Calculated properties

Y6Al2C (space group Fm-3m), on the lattice of Y6Al2O / LAK / mean density of states in a window of roughly ±0.2 eV centred on E<sub>F</sub>: 0.689 states/eV per atom
AlRu2B2 (space group P4/mbm) / DFT-LDA / mean density of states in a window of roughly ±0.2 eV centred on E<sub>F</sub>: 0.427 states/eV per atom
Sn<sub>3</sub>PbSi<sub>2</sub> (space group Imm2), (100) plane strained biaxially by +1.2% / PBEsol+D3 / mean density of states in a window of roughly ±0.2 eV centred on E<sub>F</sub>: 0.108 states/eV per atom
In<sub>2</sub>SbTe (space group P4/mmm) / LDA+SOC / mean density of states in a window of roughly ±0.2 eV centred on E<sub>F</sub>: 0.389 states/eV per atom / average Fermi velocity: 8.674 10⁵ m/s
La<sub>2</sub>Au<sub>3</sub>Ga (space group Pmm2), in the Sr<sub>2</sub>Au<sub>3</sub>Ga lattice / GGA-PBEsol / mean density of states in a window of roughly ±0.2 eV centred on E<sub>F</sub>: 0.690 states/eV per atom
Ti<sub>3</sub>ReNi<sub>2</sub> (space group P4/mmm) / r2SCAN+rVV10 / mean density of states in a window of roughly ±0.2 eV centred on E<sub>F</sub>: 1.019 states/eV per atom
RuB2-type osmium diboride, external pressure of 1.5 GPa / rMS-RPBEl / mean density of states in a window of roughly ±0.2 eV centred on E<sub>F</sub>: 0.198 states/eV per atom
Z-phase NbCrN / HSE / mean density of states in a window of roughly ±0.2 eV centred on E<sub>F</sub>: 0.300 states/eV per atom
Ti2Pt2NiCuAl2 (space group P-4m2), -3% uniaxial strain along [001] / SG4 / mean density of states in a window of roughly ±0.2 eV centred on E<sub>F</sub>: 0.634 states/eV per atom / strain energy E<sub>s</sub>: 1.484 meV per atom / stress along the uniaxial loading direction (positive for tension): -1.154 GPa
DyCuP<sub>2</sub> (space group I-4m2) / GGA-PBEsol (remark: doubtful) / mean density of states in a window of roughly ±0.2 eV centred on E<sub>F</sub>: 1.654 states/eV per atom
Sc<sub>2</sub>IrNi<sub>3</sub> (space group R-3m) / HSE / mean density of states in a window of roughly ±0.2 eV centred on E<sub>F</sub>: 0.569 states/eV per atom / VRH shear modulus G: 59.66 GPa / Young's modulus E in the Hill approximation: 160.4 GPa / C<sub>11</sub>: 260.4 GPa / C<sub>12</sub>: 141.5 GPa / C<sub>13</sub>: 119.6 GPa
La2PtCuGe2 (space group P-6m2) / r²SCAN / mean density of states in a window of roughly ±0.2 eV centred on E<sub>F</sub>: 0.539 states/eV per atom / Drude plasma energy ħω_p averaged over directions: 3.034 eV / intraband plasma energy for polarisation parallel to the basal plane: 3.668 eV / ħω_p,c: 0.835 eV / ⟨ρλ⟩ (orientational average): 26.65 10⁻¹⁶ Ω m² / ρ<sub>0λ</sub> within the basal plane: 18.69 10⁻¹⁶ Ω m²
CuCd (space group Pnma) / SG4 (remark: doubtful) / mean density of states in a window of roughly ±0.2 eV centred on E<sub>F</sub>: 0.285 states/eV per atom
Hf<sub>2</sub>ZrTiN<sub>4</sub> (space group Pmm2) / mBEEF / mean density of states in a window of roughly ±0.2 eV centred on E<sub>F</sub>: 0.343 states/eV per atom
Ag<sub>2</sub>ZnGa<sub>2</sub> (space group P-3m1) / r²SCAN / mean density of states in a window of roughly ±0.2 eV centred on E<sub>F</sub>: 0.198 states/eV per atom / Drude plasma energy ħω_p averaged over directions: 6.468 eV / intraband plasma energy for polarisation parallel to the basal plane: 6.412 eV / ħω_p,c: 6.579 eV / ⟨ρλ⟩ (orientational average): 13.72 10⁻¹⁶ Ω m² / ρ<sub>0λ</sub> within the basal plane: 14.04 10⁻¹⁶ Ω m²
Zn<sub>2</sub>Pt<sub>5</sub>Cu (space group I4/mmm) / rVV10 (remark: doubtful) / mean density of states in a window of roughly ±0.2 eV centred on E<sub>F</sub>: 0.644 states/eV per atom
Ti<sub>3</sub>Mo<sub>3</sub>Au<sub>2</sub> (space group R32) / HSE / mean density of states in a window of roughly ±0.2 eV centred on E<sub>F</sub>: 0.741 states/eV per atom
Zr<sub>2</sub>N (space group I4<sub>1</sub>/amd), (001) plane strained biaxially by +4.5% / HSEsol / mean density of states in a window of roughly ±0.2 eV centred on E<sub>F</sub>: 0.413 states/eV per atom / strain energy E<sub>s</sub>: 71.09 meV per atom / average in-plane normal stress (+ tensile, − compressive): 14.11 GPa
Ti2Ag (space group I4/mmm), +2% uniaxial strain along [100] / GAM / mean density of states in a window of roughly ±0.2 eV centred on E<sub>F</sub>: 0.684 states/eV per atom / average Fermi velocity: 3.224 10⁵ m/s / strain energy E<sub>s</sub>: 1.476 meV per atom / stress along the uniaxial loading direction (positive for tension): 2.372 GPa
TiOsGa2 (space group F-43m) / vdW-DF-C09 / mean density of states in a window of roughly ±0.2 eV centred on E<sub>F</sub>: 0.190 states/eV per atom / average Fermi velocity: 2.775 10⁵ m/s
VCo3Al2 (space group P4/mmm), -2.4% uniaxial strain along [001] / DFT-LDA / mean density of states in a window of roughly ±0.2 eV centred on E<sub>F</sub>: 1.163 states/eV per atom / spin polarization ratio near the Fermi energy: 28.35 % / largest on-site spin moment: 0.357 μ_B
Zr2SSe2Te (space group P3m1), on the lattice of Ge2SSe2Te / BEEF-vdW (remark: doubtful: it relaxed to a cell whose proportions differ from the given one's by over 8%) / mean density of states in a window of roughly ±0.2 eV centred on E<sub>F</sub>: 0.309 states/eV per atom
InPbSb<sub>2</sub> (space group R-3m) / r²SCAN / mean density of states in a window of roughly ±0.2 eV centred on E<sub>F</sub>: 0.558 states/eV per atom / average Fermi velocity: 8.840 10⁵ m/s
WTiSi<sub>3</sub>C<sub>5</sub> (space group P3m1) / HISS (remark: doubtful: the cell's symmetry or starting geometry may have kept it from a lower structure) / mean density of states in a window of roughly ±0.2 eV centred on E<sub>F</sub>: 0.239 states/eV per atom